NaPd3Ge2 (space group Imma), Co substituting for Pd (site 2 of 2), 1 in 18; MACE-MPA-0 (machine-learned potential); substitution energy: 0.98 eV
Cu2Ga2S3Te (space group C2), Pb substituting for Ga, 1 in 8; r²SCAN+rVV10 (remark: doubtful: it includes the strain energy of another functional's geometry); substitution energy: 1.63 eV
L12 CrPt₃ (space group Pm-3m, #221), bismuth-on-platinum substitution, substitution level 1/24; GGA-PBEsol (remark: doubtful); substitution energy: 1.57 eV
hexagonal TaSe₂ (tantalum diselenide) (space group P-6m2, #187), bismuth-on-selenium substitution (site 3 of 4), substitution level 1/24; rVV10; substitution energy: 2.12 eV